[r2SCAN meta-GGA] F1 Mn1 P1 (space group No. 2): modulus of rigidity = 22.8 GPa, tensile modulus = 60.6 GPa, Poisson's ratio = 0.33, theoretical density = 3.64 g/cm³, K = 57.0 GPa, elastic anisotropy index Aᵁ = 1.7
[r2SCAN+rVV10] Li1 Rb1 Te3 Th1 (space group No. 63): modulus of rigidity = 14.1 GPa, tensile modulus = 35.3 GPa, Poisson's ratio = 0.25, theoretical density = 5.54 g/cm³, K = 21.7 GPa, elastic anisotropy index Aᵁ = 1.6
[r2SCAN meta-GGA] Bi2 Pd1 Zr6 (space group No. 189): modulus of rigidity = 58.5 GPa, tensile modulus = 150 GPa, Poisson's ratio = 0.28, theoretical density = 8.69 g/cm³, K = 113 GPa, elastic anisotropy index Aᵁ = 0.13
[r2SCAN meta-GGA] YMg3Rh8 (space group R3m): modulus of rigidity = 65.5 GPa, tensile modulus = 174 GPa, Poisson's ratio = 0.33, theoretical density = 8.37 g/cm³, K = 166 GPa, elastic anisotropy index Aᵁ = 0.44